Computed values

formula & symmetry & system & theory & remark & result \\
\hline
RuGe2 & #58 & - & DFT (PBEsol) & - & calculated band gap Eg 0.00 eV \\
CrGeF6 & #148 & - & HSE06 hybrid DFT & doubtful: it includes the strain energy of another functional's geometry & E_form -2.63 eV/atom \\
BaScSiF & #129 & +0.75% (100) biaxial strain & DFT (PBEsol) & - & strain-induced change in total energy 0.715 meV atom⁻¹; mean in-plane stress (negative in compression) 0.625 GPa \\
RbAsS2 & #9 & - & HSE06+BSE & - & binding energy Eb of the lowest-energy direct exciton 0.994 eV; lowest bright exciton energy 1.873 eV \\